First-principles data

At the r2SCAN+rVV10 level, trigonal GaMo₃Se₃ in P3̄, trigonal shows a bulk modulus B_0 of 45 GPa. At the DFT (r2SCAN) level, tetragonal Li₂MnN₂ in P4₂/nmc, tetragonal shows a bulk modulus B_0 of 97 GPa. At the r2SCAN+U level, rhombohedral Fe₂ScVO₆ in R3, rhombohedral shows a bulk modulus B_0 of 209 GPa. At the DFT (r2SCAN) level, triclinic CaAs₂P in P1̄, triclinic shows a bulk modulus B_0 of 48 GPa. At the DFT (r2SCAN) level, γ′-TiNi₃ shows a bulk modulus B_0 of 213 GPa. According to r2SCAN+rVV10, tetragonal CrTeBr in I4₁md, tetragonal has a bulk modulus B_0 of 34 GPa. According to DFT (r2SCAN), cubic VBe₃ in Pm3̄m, cubic has a bulk modulus B_0 of 151 GPa. According to DFT (r2SCAN), cubic MgZn₃S₄ in P4̄3m, cubic has a bulk modulus B_0 of 73 GPa. According to r2SCAN+U+rVV10, monoclinic Cu₆Tc₅O₁₆ in C2, monoclinic has a bulk modulus B_0 of 49 GPa. At the DFT (r2SCAN) level, tetragonal silicon ditelluride in I4̄2d, tetragonal shows a bulk modulus B_0 of 17 GPa. According to r2SCAN+U, monoclinic Li₂CuVO₄ in Pc, monoclinic has a bulk modulus B_0 of 83 GPa. At the DFT-PBEsol level, tetragonal Ti₅Fe₂GaC₅ in P4/mmm, tetragonal shows a bulk modulus B_0 of 224 GPa. At the r2SCAN+U level, triclinic NiCrO₃ in P1̄, triclinic shows a bulk modulus B_0 of 204 GPa. According to DFT (r2SCAN), monoclinic gallium phosphate in P2₁, monoclinic has a bulk modulus B_0 of 20 GPa. At the r2SCAN+U level, trigonal RaMnFe₄O₈ in P31c, trigonal shows a bulk modulus B_0 of 139 GPa. At the DFT (r2SCAN) level, orthorhombic ScSnF₇ in Imma, orthorhombic shows a bulk modulus B_0 of 23 GPa. At the r2SCAN+rVV10 level, monoclinic NaSrCd₂GeBi in P2₁/m, monoclinic shows a bulk modulus B_0 of 41 GPa. At the DFT (r2SCAN) level, Co7Ni2Al in P4/mmm shows a bulk modulus B_0 of 198 GPa. According to DFT (r2SCAN), tetragonal MnNb₁₂O₁₁ in I4/mmm, tetragonal has a bulk modulus B_0 of 237 GPa. According to DFT (r2SCAN), rhombohedral manganese(II) phosphide in R32, rhombohedral has a bulk modulus B_0 of 60 GPa. According to r2SCAN+U+rVV10, Rb7Mn2I11 in C2/c has a bulk modulus B_0 of 10 GPa. At the DFT (r2SCAN) level, W2Al4Si in C2/m shows a bulk modulus B_0 of 172 GPa. At the DFT (r2SCAN) level, tetragonal NdMn₂Ge₂ in I4/mmm, tetragonal shows a bulk modulus B_0 of 83 GPa. According to r2SCAN+rVV10, orthorhombic Cd₃Te₂Se in Imm2, orthorhombic has a bulk modulus B_0 of 46 GPa.